Computed values

CsRbZn2Bi2 (P4mm) by hybrid DFT (HSE06) -> theoretical VBM–CBM gap 0.00 eV